Computed values

Crystal & Space group & System & Theory & Result \\
\hline
(11$\bar{2}$0) MgZnSe$_{2}$ surface & R3m, No. 160 & slab thickness = 8.1 Å & PET-OMat-S (machine-learned potential) & E$_{surf}$ 0.35 J m-2 \\
Zr$_{2}$CO & P4/mmm, No. 123 & neutral O self-interstitial (O$_{i}$), 32 atoms per supercell & r2SCAN & DOS near E$_{F}$ (about ±0.4 eV) 0.303 states/eV per atom \\
Li$_{3}$Sb & Pm$\bar{3}$m, No. 221 & - & r2SCAN & DOS near E$_{F}$ (about ±0.4 eV) 0.395 states/eV per atom \\
TaNbP2 & Pc & - & PBEsol & volume per atom 15.5 Å³/atom \\
MgCdSn$_{2}$Si$_{4}$O$_{12}$ & C2, No. 5 & - & MACE-MPA-0 (machine-learned potential) & formation energy from the elements -2.44 eV atom⁻¹ \\
Mg$_{2}$SSe & I$\bar{4}$m2, No. 119 & neutral Mg self-interstitial (Mg$_{i}$), supercell size: 32 atoms, reference: pure elements & PBE & defect formation energy 3.36 eV \\
(11$\bar{2}$0) Cd$_{2}$PCl surface & R3m, No. 160 & slab thickness = 10.8 Å & r2SCAN+D4 & E$_{surf}$ 0.32 J m-2 \\
Hf3CN2 & P2/m & S substituting for N (site 1 of 3), 1 in 8 & PBEsol & ΔE$_{sub}$ 2.62 eV \\